Calculated properties

formula  symmetry  case  functional  remark  result
aluminum phosphate  P2_1, No. 4  (001)-plane biaxial strain: +1.2%  r2SCAN+D3(BJ)-ATM  -  energy relative to the unstrained cell 0.425 meV/atom; mean in-plane stress, positive in tension 0.414 GPa
CsNa2BiBr6  R3  +2.4% biaxial strain in the (0001) plane, other dimensions held  PET-OMat-S (machine-learned potential)  -  energy relative to the unstrained cell 3.624 meV/atom; mean in-plane stress, positive in tension 0.614 GPa
In6As5N  P31m, No. 157  (10-10)-plane biaxial strain: -0.5%  r²SCAN  -  energy relative to the unstrained cell 0.434 meV/atom; mean in-plane stress, positive in tension -0.572 GPa
HgZn3STe3  P3m1  +1.6% biaxial strain in the (10-10) plane  GGA-PBEsol  -  energy relative to the unstrained cell 3.582 meV/atom; mean in-plane stress, positive in tension 1.342 GPa
Ca3AuN  Pm-3m, No. 221  +2.4% [001] uniaxial strain, lateral dimensions fixed  PET-MAD-S 1.6 (machine-learned potential)  -  energy relative to the unstrained cell 4.221 meV/atom; uniaxial stress, positive in tension 2.456 GPa
Hf2GeN4  I-42d, No. 122  uniaxial strain ∥ [001]: -1.2%  GGA-PBEsol  -  energy relative to the unstrained cell 1.461 meV/atom; uniaxial stress, positive in tension -3.131 GPa
VPtGe  P2_1/m, No. 11  (100)-plane biaxial strain: +4.5%, cell clamped out of plane  r²SCAN  doubtful: two programs disagree under PBEsol  energy relative to the unstrained cell 70.81 meV/atom
CaBiS2Br  C2/m  +3% biaxial strain in the (010) plane, other dimensions held  WC  -  energy relative to the unstrained cell 10.68 meV/atom; mean in-plane stress, positive in tension 1.914 GPa
Ru3Zn  P-6m2, No. 187  (10-10)-plane biaxial strain: +2%, cell clamped out of plane  PET-OMat-S (machine-learned potential)  -  energy relative to the unstrained cell 16.32 meV/atom; mean in-plane stress, positive in tension 9.054 GPa
IrRhPt10  C2/m  +4.5% biaxial strain in the (001) plane  PET-MAD-S 1.6 (machine-learned potential)  -  energy relative to the unstrained cell 31.19 meV/atom; mean in-plane stress, positive in tension 6.588 GPa
CaYIr4  F-43m  +1% biaxial strain in the (001) plane  PET-OMat-S (machine-learned potential)  -  energy relative to the unstrained cell 2.720 meV/atom; mean in-plane stress, positive in tension 2.354 GPa
RbIn4I5  I4/m  +2.25% biaxial strain in the (001) plane, other dimensions held  r2SCAN+rVV10  -  energy relative to the unstrained cell 5.605 meV/atom; mean in-plane stress, positive in tension 0.873 GPa